Formula & Symmetry & Case & Method & Remark & Result \\
\hline
BaO13S4 & C2/c, monoclinic & hole carriers & HSE06 with spin–orbit coupling & The holes are so heavy that they may hop rather than move in bands, which the calculation assumes & thermoelectric power at 900 K and a carrier density of 1e+18 cm⁻³ 831 μV K⁻¹; thermoelectric power at 900 K and a carrier density of 1e+19 cm⁻³ 632 μV K⁻¹; thermoelectric power at 900 K and a carrier density of 1e+20 cm⁻³ 434 μV K⁻¹; thermoelectric power at 900 K and a carrier density of 1e+21 cm⁻³ 232 μV K⁻¹ \\
Cd2Zn2Te3Se & C2 & - & r2SCAN and r2SCAN+rVV10 & - & static k value 10 \\
C6H4HgN4S2 & C2/c, monoclinic & - & r2SCAN+rVV10 & without LO-TO splitting & maximum zone-center phonon frequency (no LO-TO splitting) 3181 cm⁻¹ \\
In2S3SeZn & P2/m, monoclinic & electron transport & r2SCAN with spin–orbit coupling & - & thermoelectric power at 600 K and a carrier density of 1e+18 cm⁻³ -410 μV K⁻¹; thermoelectric power at 600 K and a carrier density of 1e+19 cm⁻³ -232 μV K⁻¹; thermoelectric power at 600 K and a carrier density of 1e+20 cm⁻³ -140 μV K⁻¹; thermoelectric power at 600 K and a carrier density of 1e+21 cm⁻³ -74 μV K⁻¹ \\